Computed values

When the (1 0 0) surface plane of tetragonal lithium iron chloride (LiFeCl4) (I-4) (5.6 Å thick layer) is calculated with PET-OMat-S (machine-learned potential), the γ_surf is 0.07 J m-2.
When the (1 0 0) surface plane of tetragonal lead hafnium ruthenium oxide (Pb2HfRuO6) (I4/m) (11.3 Å thick layer) is calculated with r²SCAN, the γ_surf is 1.22 J m-2.
When the (10-11) omega-Ti surface (15.9 Å thick layer) is calculated with SevenNet-l3i5 (machine-learned potential), the γ_surf is 0.92 J m-2. When Ti (P63/mmc) is measured, the mean surface energy is 1.7 J/m².
We ran HSEsol on the (1 0 0) monoclinic intermetallic Ta2Mo surface (C2/m) (4.0 Å thick layer) (remark: doubtful: it includes the strain energy of another functional's geometry) and found that its γ_surf is 3.37 J m-2.
We ran GGA-PBEsol on the (1 0 0) monoclinic intermetallic Ag4Zn2Ga5 surface (C2/m) (9.5 Å thick layer) and found that its γ_surf is 0.68 J m-2.
When the (10-10) surface plane of hexagonal scandium ruthenium silicide (ScRuSi) (P-62m) (17.8 Å thick layer) is calculated with PET-MAD-S 1.6 (machine-learned potential), the γ_surf is 2.29 J m-2.
We ran GGA-PBEsol on the (1 0 0) tetragonal Cs2SbOF5 surface (I4mm) (12.6 Å thick layer) and found that its γ_surf is 0.11 J m-2.
We ran SevenNet-l3i5 (machine-learned potential) on the (1 0 0) tetragonal intermetallic Ta2NbMo5 surface (I4/mmm) (6.7 Å thick layer) and found that its γ_surf is 2.32 J m-2.
We ran HSE on the (10-10) hexagonal intermetallic Sr2Pt3Zn6 surface (P-62m) (6.7 Å thick layer) (remark: doubtful: it includes the strain energy of another functional's geometry) and found that its γ_surf is 0.90 J m-2.
When the (1 0 0) tetragonal intermetallic MoPd8 surface (I4/mmm) (8.2 Å thick layer) is calculated with GGA-PBEsol, the γ_surf is 2.07 J m-2.
We ran GGA-PBEsol on the (010) surface of La2CoAg (P21/m) (8.9 Å film) and found that its γ_surf is 0.76 J m-2.
When the (10-10) surface plane of hexagonal zirconium palladium telluride (Zr6PdTe2) (P-62m) (20.0 Å thick layer) is calculated with HSE (remark: doubtful: it includes the strain energy of another functional's geometry), the γ_surf is 1.42 J m-2.
When the (10-10) hexagonal intermetallic AuAg5 surface (P-62m) (17.1 Å thick layer) is calculated with GAM (remark: doubtful: it includes the strain energy of another functional's geometry), the γ_surf is 0.69 J m-2.
When the (1 0 0) tetragonal intermetallic YScGa surface (P4/nmm) (8.5 Å thick layer) is calculated with r2SCAN+D3(BJ)+SOC (remark: doubtful: it includes the strain energy of another functional's geometry), the γ_surf is 1.40 J m-2.
We ran r2SCAN+SOC on the (1 1 0) tetragonal intermetallic Sc5Ag4In surface (P4/mmm) (9.6 Å thick layer) (remark: doubtful: it includes the strain energy of another functional's geometry) and found that its γ_surf is 1.22 J m-2.
We ran r²SCAN on the (10-11) rhombohedral intermetallic Ta5Nb2Ni6 surface (R-3m) (8.3 Å thick layer) and found that its γ_surf is 2.91 J m-2.